Calculated properties

Q: What does r²SCAN with HSE06 band edges give for the Ni(i) defect in ZrO2 in P42/nmc, no. 137 (in the growth environment that most promotes this defect) (remark: further charges may be stable)?
A: The defect formation enthalpy with the Fermi energy at midgap is 2.20 eV.

Task: estimate the r²SCAN with HSE06 band edges result for interstitial Al in wurtzite AlAs in P63mc (in the growth that favours it most) (remark: further charges may be stable).
Answer: defect formation enthalpy with the Fermi energy at midgap 2.86 eV

Task: estimate the r²SCAN+rVV10 with HSE06 band edges result for the Mg(Al) defect in Ba2CaAl2P4 in C2/m, no. 12 (in the growth environment that most promotes this defect).
Answer: defect formation enthalpy with the Fermi energy at midgap 0.29 eV

Q: What does r²SCAN with HSE06 band edges give for N on O's site in sillimanite (Al2SiO5) in Pnma (site 8d at 0.22 0.01 0.87, in the growth that favours it most) (remark: further charges may be stable)?
A: The defect formation enthalpy with the Fermi energy at midgap is 1.81 eV.

Task: estimate the r²SCAN with HSE06 band edges result for the V(O) defect in columbite-type SnO2 (in the growth environment that most promotes this defect).
Answer: defect formation enthalpy with the Fermi energy at midgap -0.48 eV

Q: What does r²SCAN with HSE06 band edges give for the N(O) defect in BaMg3(CO3)4 in R32, no. 155 (Wyck. 9e, frac. coords 0.59 0 0.5, defect's lowest-energy growth limit)?
A: The defect formation enthalpy with the Fermi energy at midgap is 2.02 eV.

Task: estimate the r²SCAN with HSE06 band edges result for Li on Mg's site in MgMoN2 in P63/mmc (in the growth that favours it most) (remark: Its formation energy is below zero at every Fermi level, so either the crystal takes up this defect in bulk, or a competing phase that would limit it isn't listed).
Answer: defect formation enthalpy with the Fermi energy at midgap -0.98 eV

Task: estimate the r²SCAN with HSE06 band edges result for the H(i) defect in Cd3O2S in Cc, no. 9 (in the growth environment that most promotes this defect).
Answer: defect formation enthalpy with the Fermi energy at midgap -0.61 eV

Q: What does r²SCAN+rVV10 with HSE06 band edges give for the V(Se) defect in Cd2ZnTe2Se in Cmc21, no. 36 (in the growth environment that most promotes this defect)?
A: The defect formation enthalpy with the Fermi energy at midgap is 1.34 eV.

Task: estimate the r²SCAN with HSE06 band edges result for the Mg(Ca) defect in CaCN2 in R-3m, no. 166 (in the growth environment that most promotes this defect).
Answer: defect formation enthalpy with the Fermi energy at midgap 0.24 eV

Q: What does r²SCAN with HSE06 band edges give for the Al(Ca) defect in Ca4Al6O13 in I-43m, no. 217 (in the growth environment that most promotes this defect)?
A: The defect formation enthalpy with the Fermi energy at midgap is -0.28 eV.

Task: estimate the r²SCAN+rVV10 with HSE06 band edges result for the Ac(Ca) defect in CaAcAgTe3 in P21/m, no. 11 (in the growth environment that most promotes this defect).
Answer: defect formation enthalpy with the Fermi energy at midgap 0.29 eV

Q: What does r²SCAN with HSE06 band edges give for the H(i) defect in RuAsP in Pmn21, no. 31 (in the growth environment that most promotes this defect) (remark: further charges may be stable)?
A: The defect formation enthalpy with the Fermi energy at midgap is 1.32 eV.

Q: What does r²SCAN with HSE06 band edges give for the P(S) defect in KNaS in Pnma, no. 62 (in the growth environment that most promotes this defect)?
A: The defect formation enthalpy with the Fermi energy at midgap is 0.92 eV.

Q: What does r²SCAN with HSE06 band edges give for the O(i) defect in Wadsley–Roth Nb9O21(PO4) in I-4, no. 82 (in the growth environment that most promotes this defect) (remark: By its imaginary polar vibration the perfect crystal would distort at 0 K, and these numbers are for the undistorted form)?
A: The defect formation enthalpy with the Fermi energy at midgap is 1.98 eV.

Q: What does r²SCAN with HSE06 band edges give for interstitial H in GaAl2N3 in Cc (in the growth that favours it most)?
A: The defect formation enthalpy with the Fermi energy at midgap is 2.06 eV.

Q: What does r²SCAN with HSE06 band edges give for the O(i) defect in Li2PdO2 in Immm, no. 71 (in the growth environment that most promotes this defect) (remark: further charges may be stable)?
A: The defect formation enthalpy with the Fermi energy at midgap is 1.00 eV.

Task: estimate the r²SCAN+rVV10 with HSE06 band edges result for the Li(Mg) defect in Ba2MgBiSb in Cmc21, no. 36 (in the growth environment that most promotes this defect).
Answer: defect formation enthalpy with the Fermi energy at midgap 0.31 eV

Q: What does r²SCAN with HSE06 band edges give for La on Ca's site in BaCa2(CO3)2F2 in Cmcm (in the growth that favours it most)?
A: The defect formation enthalpy with the Fermi energy at midgap is 0.54 eV.

Task: estimate the r²SCAN with HSE06 band edges result for the P(i) defect in beta-Si3N4 in P63/m, no. 176 (in the growth environment that most promotes this defect).
Answer: defect formation enthalpy with the Fermi energy at midgap 5.98 eV

Task: estimate the r²SCAN with HSE06 band edges result for the N(O) defect in ordered Ba0.5Sr0.5ZnOSe in P3m1, no. 156 (position 1c, fractional coordinates 2/3, 1/3, 0.93, growth conditions minimizing the defect's E_f).
Answer: defect formation enthalpy with the Fermi energy at midgap 2.97 eV

Task: estimate the r²SCAN with HSE06 band edges result for the Al(Mg) defect in olivine-type Mg2SiS4 in Pnma, no. 62 (4a site (0, 0, 0), most favorable growth conditions for the defect) (remark: further charges may be stable).
Answer: defect formation enthalpy with the Fermi energy at midgap 0.32 eV

Q: What does r²SCAN with HSE06 band edges give for the V(Bi) defect in Bi2CuSbO6 in P21/c, no. 14 (in the growth environment that most promotes this defect) (remark: further charges may be stable)?
A: The defect formation enthalpy with the Fermi energy at midgap is 0.05 eV.

Task: estimate the r²SCAN with HSE06 band edges result for the Mg(Cu) defect in mohite (Cu2SnS3) (4a site (0.01, 0.25, 0.5), most favorable growth conditions for the defect) (remark: further charges may be stable).
Answer: defect formation enthalpy with the Fermi energy at midgap 0.46 eV